formula & space group & system & method & result \\
\hline
monoclinic titanium ruthenium nickel silicide Ti$_4$RuNi$_3$Si$_4$ & Pm, #6 & - & MACE-MPA-0 (machine-learned potential) & lowest zone-center optical phonon frequency (negative if imaginary) 116.5 cm-1 \\
orthorhombic ordered In$_{0.5}$Al$_{0.5}$P$_{0.5}$Sb$_{0.5}$ & Pmm2, #25 & -3% axial strain along [001] at fixed cross-section & HSE06@PBE & computed energy band gap 0.99 eV \\
Ta3Nb4N7 & C2/m & - & DFT (PBEsol) & shortest Ta nearest-neighbour distance 2.149 Å; distance from Ta to its farthest first-shell neighbor 2.181 Å \\
orthorhombic Li$_2$HOCl & Pnma, #62 & (001) in-plane biaxial strain of +1.2% & DFT (PBEsol) & electron effective mass 0.56 m_0 \\
monoclinic Hf$_3$CN$_2$ & C2/m, #12 & (001) in-plane biaxial strain of -3% & DFT (PBEsol) & density of states within about 0.4 eV of the Fermi energy 0.238 states/eV per atom; E$_{strain}$ 46.88 meV atom⁻¹; mean in-plane normal stress in the tension-positive convention -22.70 GPa \\
fluorite-type Al$_2$Au & - & +0.5% uniaxial deformation along [111] & DFT (PBEsol) & lowest zone-center optical phonon frequency (negative if imaginary) 226.3 cm-1 \\
Pb$_3$GeSe$_4$ & - & 2D slab & LAK & computed lowest direct band-gap energy E$_{dir}$ 1.236 eV \\
tetragonal copper cadmium tin oxide Cu$_2$CdSnO$_4$ & I4mm, #107 & - & MS2 & computed energy band gap 0.00 eV \\
cubic Li-Ag compound LiAg$_7$ & Fm$\bar{3}$m, #225 & lattice fixed to that of LiPt$_7$ & DFT-LDA & compression modulus 199 GPa \\
orthorhombic calcium lanthanum manganese oxide Ca$_2$LaMn$_4$O$_8$ & Amm2, #38 & - & PBE+U & mean atomic volume 14.3 A^3/atom \\
Ba3B2As4 & P212121 & at 6 GPa & DFT (PBEsol) & mean atomic volume 25.4 A^3/atom \\
TiMo & Cmmm & +1.12% shear strain between [100] and [010] & WC & density of states within about 0.2 eV of the Fermi energy 1.144 states/eV per atom; average band velocity magnitude at E$_F$ 4.634 10⁵ m/s \\